Calculations on Ag2BaGeSeS3 (space group #8) with DFT-LDA yield a calculated band gap of 0.20 eV.
With PBEsol+DMFT, we obtain for Ni10Si2SeS3 (space group #38) a calculated band gap of 0.00 eV.
With GGA-PBEsol, we obtain for FeNi(100) (space group #129) (thickness t = 3.7 Å) a calculated band gap of 0.00 eV.
With HSE, we obtain for Sn3Pd2 (space group #194) a calculated band gap of 0.00 eV.